{"compound": "Ni at the [1-100](11-21) STGB in hcp Ru (tilt axis [1-100], boundary plane (11-21))", "system": "Ru substitutional site, 1.9 Å off the boundary plane, 1 solute/0.84 nm²", "method": "r²SCAN", "remark": "this method missed its lab check", "segregation energy from a substitutional site in bulk Ru (negative if bound) [eV]": -0.18}